DFT results

Calculations on CaHgO₂ (112̄0) [P6₃/mmc, #194] (5.3 Å slab) with LDA yield an E_vac − E_VBM of 4.84 eV.

Calculations on Cd₆SSe₄Te (1 0 0) [C2, #5] (12.9 Å slab) with PBEsol yield an E_vac − E_VBM of 5.64 eV.

Calculations on the neutral Sb vacancy (V_{Sb}) (3-fold site) in a sheet of antimony sulfide (Sb₂S₃) (cell size N_atoms = 30) with r²SCAN (remark: doubtful) yield an E_vac − E_VBM of 5.79 eV.

Calculations on the (010) surface of BaCaSn [Pnma] (7.9 Å film) with r²SCAN yield an E_vac − E_VBM of 3.12 eV.

With PBEsol, we obtain for Rb₂P₂MnS₆ (0 1 0) [P2₁/c, #14] (18.3 Å slab) an E_vac − E_VBM of 3.95 eV.

With HISS, we obtain for a sheet of BiInTe3 [P21/m] (2 layers) an E_vac − E_VBM of 5.62 eV.

Calculations on CdSnHg₂Se₄ (0 1 0) [Pmn2₁, #31] (15.0 Å slab) with r²SCAN yield an E_vac − E_VBM of 4.82 eV.

With PBEsol, we obtain for the (10-10) surface of SrTe [P63/mmc] (11.9 Å film) an E_vac − E_VBM of 5.11 eV.

With PBEsol, we obtain for a 2D form of Sn₂TeSe₆ an E_vac − E_VBM of 5.60 eV.

Calculations on InAlSbAs (112̄0) [P3m1, #156] (17.3 Å slab) with PBEsol yield an E_vac − E_VBM of 4.83 eV.

With HSE06, we obtain for Lu₂S₂Te (0 1 0) [Immm, #71] (7.8 Å slab) an E_vac − E_VBM of 5.92 eV.

With r²SCAN, we obtain for CaAg₂GeS₄ (1 0 0) [I222, #23] (6.8 Å slab) an E_vac − E_VBM of 5.95 eV.

With HSE06, we obtain for the neutral Se vacancy (V_{Se}) in a sheet of Sb₂SSeTe (cell size N_atoms = 20) an E_vac − E_VBM of 5.00 eV.

Calculations on CdZn₂O₃ (1 0 0) [I4̄m2, #119] (6.6 Å slab) with HSE06 yield an E_vac − E_VBM of 6.42 eV.

Calculations on the (010) surface of Ga2PAs [P21/m] (13.7 Å film) with HSE06 yield an E_vac − E_VBM of 5.26 eV.

Calculations on the (100) surface of Mg3ZnO4 [Imm2] (5.2 Å film) with r2SCAN+D3(BJ) yield an E_vac − E_VBM of 5.28 eV.

With vdW-DF3-opt1, we obtain for the (100) surface of Hg4ZnSe2Te3 [Imm2] (8.9 Å film) an E_vac − E_VBM of 5.15 eV.

Calculations on a sheet of Y2CI2 with PBEsol yield an E_vac − E_VBM of 5.04 eV.

Calculations on Cl substituting for S (next to 2 Hf and 1 Zr) in a sheet of HfZrTiS6 (3.33% Cl) with TM yield an E_vac − E_VBM of 5.45 eV.

Calculations on RbAuTe (112̄0) [P6₃/mmc, #194] (9.4 Å slab) with r²SCAN yield an E_vac − E_VBM of 4.38 eV.

Calculations on the (100) surface of arsenopyrite-type RhP2 [P21/c] (10.6 Å film) with optB88-vdW yield an E_vac − E_VBM of 5.46 eV.

With HSE06, we obtain for a 2D form of CoAlCl₆ [C2, #5] (2L) an E_vac − E_VBM of 8.54 eV.

Calculations on the (100) surface of stannite Cu2CdSiTe4 [I-42m] (9.1 Å film) with PBEsol (remark: doubtful: the cells may differ in a second way, such as a distortion that only some of them made, so their differences needn't come from the stated change) yield an E_vac − E_VBM of 5.04 eV.

Calculations on HgZnSe₂ (1 0 0) [Pna2₁, #33] (14.3 Å slab) with r²SCAN yield an E_vac − E_VBM of 5.73 eV.